## gaseous In(NEt2)3
PBE0-D3(BJ) results
shortest In-N distance (centre to ligand): 2.035 Å
longest In-N distance (centre to ligand): 2.055 Å
intrinsic atomic orbital charge on the central In: 0.97 e
Bader charge on the central In: 1.59 e

## gaseous [In(NH2)3]2
PBE0-D3(BJ) results
shortest In-N distance (centre to ligand): 2.053 Å
longest In-N distance (centre to ligand): 2.209 Å
intrinsic atomic orbital charge on the central In: 1.13 e
Bader charge on the central In: 1.66 e
distance between the two central atoms: 3.306 Å

## gaseous In(nacnac)3, nacnac: N,N'-dimethyl-2,4-pentanediiminato
PBE0-D3(BJ) results
shortest In-N distance (centre to ligand): 2.217 Å
longest In-N distance (centre to ligand): 2.256 Å
intrinsic atomic orbital charge on the central In: 1.03 e
Bader charge on the central In: 1.85 e

## gaseous In(iPr-amd), iPr-amd: N,N'-diisopropylacetamidinato
PBE0-D3(BJ) results
shortest In-N distance (centre to ligand): 2.319 Å
longest In-N distance (centre to ligand): 2.325 Å
intrinsic atomic orbital charge on the central In: 0.36 e
Bader charge on the central In: 0.65 e